Within vdW-DF-C09, BiSb5Se4S2Te3 [P1] (remark: doubtful: it includes the strain energy of another functional's geometry) is found to have an energy of mixing from Bi6Se4S2Te3 and Sb6Se4S2Te3 in the P-1 structure of -2.841 meV/atom.